DFT results

Q: What does HSE give for Ga on Al's site next to La on Al's site in alpha-Al2O3 [R-3c] (charge -1, spin 1/2, about C1 symmetry, nucleus: La with 10 O at 2.13 to 3.04 Å, part of the defect, 3.31 Å from the atom with the most spin) (remark: this charge is never the stable one; the isotropic part lacks core polarization)?
A: The eigenvalue of the ¹³⁹La hyperfine interaction tensor with the smallest absolute value is 11.4 MHz, the intermediate-magnitude principal value of the HFC tensor A(¹³⁹La) is 12.0 MHz and the largest-magnitude principal value of the ¹³⁹La hyperfine tensor is 13.6 MHz.

Task: estimate the RPBE//rev-vdW-DF2 result for atomic H adsorbed on Mo(110) precovered with 1.7 PhMe per nm² (supercell area of 1.75 nm²) (remark: the same calculation in rev-vdW-DF2 missed its lab check on clean surfaces; the search may have missed a lower arrangement of the layer; the clean surface's cell may differ in width).
Answer: coverage-induced change in adsorption energy from the clean surface (positive if weaker) -0.07 eV

Task: estimate the PBEsol on r2SCAN geometries result for Sc solute in Rh [Fm-3m, cubic] (remark: the same calculation in r2SCAN missed its lab check on differences between solutes).
Answer: Q_vac (equilibrium, from the most stable site) 3.98 eV

Task: estimate the r2SCAN on HSE06 geometries result for a C–C defect pair (C(N)–C(N)) in wurtzite AlN [P6_3mc, hexagonal] (charge +3, spin 1/2, about Cs symmetry, nucleus: C with 1 C at 1.34 Å and 2 Al at 2.05 to 2.24 Å, part of the defect and with the most spin) (remark: in a test radical the isotropic part was over 25% off the all-electron value).
Answer: A_iso(¹³C) 39.9 MHz and axial component b of the carbon-13 hyperfine tensor (A∥ = a + 2b) 31.3 MHz